Simulation summary

DFT (r2SCAN) gives Hg2SnSTeSe (space group Cmcm) a near-Fermi-level density of states (DOS, window half-width ≈ 0.4 eV) of 0.321 states/eV per atom.

DFT-LDA predicts that SnCd5S3Te3 (space group Cm) has a near-Fermi-level density of states (DOS, window half-width ≈ 0.4 eV) of 0.180 states/eV per atom.

DFT (r2SCAN) gives Hg3S4Sn (space group Amm2) a near-Fermi-level density of states (DOS, window half-width ≈ 0.4 eV) of 0.185 states/eV per atom.

DFT (PBEsol) predicts that Ir2MnNd2 (space group C2/m) has a near-Fermi-level density of states (DOS, window half-width ≈ 0.4 eV) of 2.770 states/eV per atom, a spin polarisation near the Fermi level of 75.40 % and a maximum local spin moment of 3.147 Bohr magnetons.

HISS predicts that V6Cr5In (space group Immm) (on the lattice of V6Cr5Al) (remark: doubtful: the average over energy may be far from the value at the Fermi level itself, and can even change the other way) has a near-Fermi-level density of states (DOS, window half-width ≈ 0.4 eV) of 0.540 states/eV per atom.

rev-vdW-DF2 gives CrPt3Se8 (space group C2/m) a near-Fermi-level density of states (DOS, window half-width ≈ 0.4 eV) of 0.278 states/eV per atom, a spin polarisation near the Fermi level of 16.04 % and a maximum local spin moment of 2.752 Bohr magnetons.

HISS predicts that CuAu-I-type MnPt (uniaxial strain ε = +2.25% along [100]) (remark: doubtful: the run may have ended in a false, metastable or unconverged electronic or spin state) has a near-Fermi-level density of states (DOS, window half-width ≈ 0.4 eV) of 0.207 states/eV per atom and a maximum local spin moment of 4.513 Bohr magnetons. In experiments on unstrained MnPt (tetragonal, P4/mmm), the ordered moment is 4.3 μB (for Mn, 290 K).

TM gives Cr2NPtW (space group P4/mmm) a near-Fermi-level density of states (DOS, window half-width ≈ 0.4 eV) of 0.781 states/eV per atom and a maximum local spin moment of 1.773 Bohr magnetons.

mBEEF predicts that BaCa3Cu2Pt6 (space group R3m) has a near-Fermi-level density of states (DOS, window half-width ≈ 0.4 eV) of 0.440 states/eV per atom.

rVV10 predicts that Ti2ZrMoS8 (space group P2/m) has a near-Fermi-level density of states (DOS, window half-width ≈ 0.4 eV) of 0.421 states/eV per atom, a spin polarisation near the Fermi level of 6.40 % and a maximum local spin moment of 0.566 Bohr magnetons.

optB88-vdW gives Hf3NbO8 (space group Cmmm) a near-Fermi-level density of states (DOS, window half-width ≈ 0.4 eV) of 0.409 states/eV per atom.

DFT (PBEsol) gives Co4Nb3P4Ta (space group Pm) (at 9 GPa) a near-Fermi-level density of states (DOS, window half-width ≈ 0.4 eV) of 0.678 states/eV per atom.

r2SCAN-L predicts that Al2Co7 (space group P-3m1) (spin-polarized, FM) has a near-Fermi-level density of states (DOS, window half-width ≈ 0.4 eV) of 1.008 states/eV per atom, a spin polarisation near the Fermi level of -65.91 % and a maximum local spin moment of 1.748 Bohr magnetons.

r2SCAN+D3(BJ) gives ZrSnPt3Se10 (space group P3m1) (+1.6% biaxial strain in the (0001) plane, other dimensions held) a near-Fermi-level density of states (DOS, window half-width ≈ 0.4 eV) of 0.153 states/eV per atom, a strain energy per atom of 6.803 meV atom⁻¹ and a mean biaxial stress (tension positive) of 2.883 GPa.

rev-vdW-DF2 predicts that NbWS2Se2 (space group Pm) has a near-Fermi-level density of states (DOS, window half-width ≈ 0.4 eV) of 0.399 states/eV per atom.

rev-vdW-DF2 predicts that Mo3NbSe8 (space group P-6m2) has a near-Fermi-level density of states (DOS, window half-width ≈ 0.4 eV) of 0.248 states/eV per atom.

DFT (PBEsol) gives Mn2Co21B6 (space group Fm-3m) (+1.5% biaxial strain in the (001) plane) a near-Fermi-level density of states (DOS, window half-width ≈ 0.4 eV) of 1.224 states/eV per atom, a spin polarisation near the Fermi level of -23.41 %, a maximum local spin moment of 2.475 Bohr magnetons, a strain energy per atom of 5.125 meV atom⁻¹ and a mean biaxial stress (tension positive) of 5.706 GPa.

optPBE-vdW gives Hg6SSe6Sn2Te (space group Imm2) a near-Fermi-level density of states (DOS, window half-width ≈ 0.4 eV) of 0.319 states/eV per atom.

hybrid DFT (HSE06) predicts that AgCu2GaTe4 (space group Amm2) has a near-Fermi-level density of states (DOS, window half-width ≈ 0.4 eV) of 0.365 states/eV per atom.

vdW-DF-C09 predicts that AgCo2S4 (space group Fd-3m) (at 2.5 GPa) has a near-Fermi-level density of states (DOS, window half-width ≈ 0.4 eV) of 0.549 states/eV per atom.

hybrid DFT (HSE06) gives W6Fe7 (space group R-3m) a near-Fermi-level density of states (DOS, window half-width ≈ 0.4 eV) of 0.499 states/eV per atom, a spin polarisation near the Fermi level of 0.92 % and a maximum local spin moment of 3.003 Bohr magnetons.

DFT (PBEsol) gives CaCuF2O2Sr (space group Cmcm) (fixed SrPbCuO2F2 cell) a near-Fermi-level density of states (DOS, window half-width ≈ 0.4 eV) of 0.123 states/eV per atom, a Voigt–Reuss–Hill shear modulus of 39.58 GPa, an E_VRH of 99.51 GPa, a VRH Poisson's ratio of 0.257, a longitudinal wave speed cL in a polycrystal of 5.324 km/s and an isotropic aggregate VS of 3.045 km/s.

DFT (PBEsol) predicts that Co5CuGe3 (space group P63/mcm) has a near-Fermi-level density of states (DOS, window half-width ≈ 0.4 eV) of 0.859 states/eV per atom, a spin polarisation near the Fermi level of -16.55 % and a maximum local spin moment of 0.606 Bohr magnetons.

r2SCAN+rVV10 predicts that Cu2Ga2HfZr (space group P-6m2) (P-6m2-ordered, unlike-pair fraction 75%) has a near-Fermi-level density of states (DOS, window half-width ≈ 0.4 eV) of 0.468 states/eV per atom.